Computed values

RPBE gives AgCoGe₂La (No. 119) (lattice fixed to that of LaCuCoGe₂) a density of states within about 0.2 eV of the Fermi level of 0.702 states/eV per atom, a spin polarisation near the Fermi level of -46.18 % and a largest spin moment on one atom of 1.102 μB.
rev-vdW-DF2 predicts that W2S3Se (P3m1) has a density of states within about 0.2 eV of the Fermi level of 0.323 states/eV per atom.
PBEsol gives AlGaNSb (No. 25) a density of states within about 0.2 eV of the Fermi level of 0.307 states/eV per atom and a mean Fermi velocity of 7.340 10⁵ m/s.
PBEsol predicts that CaPb₂ (No. 194) has a density of states within about 0.2 eV of the Fermi level of 0.431 states/eV per atom.
LDA gives Ni3Pd (Fm-3m) (at 7.5 GPa) a density of states within about 0.2 eV of the Fermi level of 1.824 states/eV per atom, a mean Fermi velocity of 2.233 10⁵ m/s, a spin polarisation near the Fermi level of -38.73 % and a largest spin moment on one atom of 0.489 μB.
rev-vdW-DF2 predicts that Ge₂PbSi (No. 115) (+1% biaxial (001) strain at constant perpendicular cell length) has a density of states within about 0.2 eV of the Fermi level of 0.123 states/eV per atom, an energy relative to the unstrained cell of 1.865 meV/atom and a mean in-plane stress, positive in tension of 1.099 GPa.
r2SCAN predicts that As₂PPd₄SbSr₂ (No. 99) (+2.4% biaxial (100) strain at constant perpendicular cell length) has a density of states within about 0.2 eV of the Fermi level of 0.436 states/eV per atom, an energy relative to the unstrained cell of 13.88 meV/atom and a mean in-plane stress, positive in tension of 4.379 GPa.
PBE gives Mg3Cu3P4 (P-43m) (on the lattice of Mg3Cu3As4) a density of states within about 0.2 eV of the Fermi level of 0.596 states/eV per atom.